Calculated properties

| Crystal | Space group | Theory | Remark | Result |
|---|---|---|---|---|
| FeB-type YNi | Pnma | r2SCAN | - | formation energy -0.37 eV per atom |
| Ba2AgAu3Ga4 | P-4m2 | r2SCAN | metallic, and in good metals electrons carry most of the heat | bulk over shear modulus 3.69; longitudinal sound speed 3.16 km/s; transverse sound speed 1.41 km/s; mean sound speed 1.59 km/s; Debye temperature 167 K; minimum lattice thermal conductivity 0.41 W/(m K) |
| AgIrO3 | #2 | r2SCAN | - | plasma frequency 0.75 eV; rms Fermi velocity 1.08 ×10⁵ m/s; resistivity times mean free path 107 ×10⁻¹⁶ Ω m²; lowest plasma frequency 0.40 eV; highest plasma frequency 1.08 eV; resistivity times mean free path along best axis 52.5 ×10⁻¹⁶ Ω m² |
| SrPd3S4 | Pm-3n | r2SCAN | - | absorption of a small sphere in water (400 to 700 nm) 17 μm²/μm³; absorption of a small sphere in water (700 to 1350 nm) 4.0 μm²/μm³ |
| C6H4IN3 | #14 | HSE06 | - | theoretical band gap 3.67 eV |
| Ca2InN2 | #12 | r2SCAN | - | elastic constant (C46) 11.8 GPa |
| AuZnGe | F-43m | r2SCAN | - | interband ε2 (3 eV) 24; interband ε2 (5 eV) 4.3 |
| Hf4N5 | #87 | r2SCAN | - | states at the Fermi level per eV per atom of its element (Hf 5d) 0.27; states at the Fermi level per eV per atom of its element (N 2p) 0.066 |
| BCl4KO12S4 | #9 | r2SCAN | - | mean Bader basin volume (K) 20.9 Å³; mean Bader basin volume (B) 1.1 Å³; mean Bader basin volume (S) 5.1 Å³; mean Bader basin volume (Cl) 31.7 Å³; mean Bader basin volume (O) 17.8 Å³ |
| YCu2Ga3 | C2/m | r2SCAN | - | plasma frequency 4.54 eV; rms Fermi velocity 7.05 ×10⁵ m/s; resistivity times mean free path 18.1 ×10⁻¹⁶ Ω m²; lowest plasma frequency 3.56 eV; highest plasma frequency 5.61 eV; resistivity times mean free path along best axis 12.3 ×10⁻¹⁶ Ω m² |
| LaMgNi2 | P63/mmc | r2SCAN | - | states at the Fermi level 0.55 per eV per atom |
| BiInSn2 | #139 | r²SCAN+rVV10 | - | electrons per atom (filled shells, In 5s) 1.3; band centre from the Fermi level (filled shells, In 5s) -5.17 eV; electrons per atom (filled shells, In 5p) 1.9; band centre from the Fermi level (filled shells, In 5p) -3.42 eV; electrons per atom (filled shells, Sn 5s) 1.5; band centre from the Fermi level (filled shells, Sn 5s) -6.89 eV |